Calculations on a free-standing 0.57 nm diameter [111] nanowire of OsAl [Pm-3m] (10 atoms per repeat, as Al5Os5, 300 K, current along the wire) with PBEsol on rescaled r²SCAN geometries (remark: not checked against measurements; partly reconstructed from the ideal cut; functionals differ widely on its moments) yield a ballistic conductance of 2.56 G₀, a ballistic conductance per cross-sectional area of 0.766 ×10¹⁵ S/m², a ratio to the bulk's ballistic conductance per area of 0.550, a ratio to the bulk's conductivity (at the same constant relaxation time) of 0.207 and a share of the ballistic conductance in the majority spin channel of 50 %.
Calculations on an unsupported Ø 0.76 nm nanowire with [110] axial orientation, made of cubic platinum dialuminide [Fm-3m] (longitudinal transport at 300 K, one 11-atom Al7Pt4 unit per period) with PBEsol on rescaled r²SCAN geometries (remark: not checked against measurements; very sensitive to the Fermi level; run without spin, though it may be magnetic) yield a ballistic conductance of 3.44 G₀, a ballistic conductance per cross-sectional area of 0.591 ×10¹⁵ S/m², a ratio to the bulk's ballistic conductance per area of 0.665 and a ratio to the bulk's conductivity (at the same constant relaxation time) of 0.290.
Calculations on an unsupported Ø 0.78 nm nanowire with [10-10] axial orientation, made of hexagonal titanium [P6_3/mmc] (periodic cell of 14 atoms, current parallel to the wire, at 300 K) with RPBE on rescaled r²SCAN geometries (remark: not checked against measurements; partly reconstructed from the ideal cut; a lower magnetic state may have been missed; functionals differ widely on its moments) yield a ballistic conductance of 4.90 G₀, a ballistic conductance per cross-sectional area of 0.779 ×10¹⁵ S/m², a ratio to the bulk's ballistic conductance per area of 1.30, a ratio to the bulk's conductivity (at the same constant relaxation time) of 0.856 and a share of the ballistic conductance in the majority spin channel of 47 %.
Calculations on a free-standing 0.93 nm diameter [100] nanowire of W2N [I41/amd] (24 atoms per repeat, as W16N8, 300 K, current along the wire) with PBEsol on rescaled r²SCAN geometries (remark: not checked against measurements) yield a ballistic conductance (Fermi level shifted by -0.2 eV) of 4.89 G₀, a ballistic conductance (Fermi level shifted by -0.1 eV) of 4.08 G₀, a ballistic conductance (Fermi level shifted by +0.1 eV) of 5.06 G₀ and a ballistic conductance (Fermi level shifted by +0.2 eV) of 5.26 G₀.
Calculations on an unsupported Ø 1.36 nm nanowire with [110] axial orientation, made of cubic ScAl [Pm-3m] (longitudinal transport at 300 K, one 36-atom Al18Sc18 unit per period) with PBEsol on rescaled r²SCAN geometries (remark: not checked against measurements; functionals differ widely on its moments) yield a ballistic conductance of 3.72 G₀, a ballistic conductance per cross-sectional area of 0.202 ×10¹⁵ S/m², a ratio to the bulk's ballistic conductance per area of 0.531, a ratio to the bulk's conductivity (at the same constant relaxation time) of 0.181 and a share of the ballistic conductance in the majority spin channel of 54 %.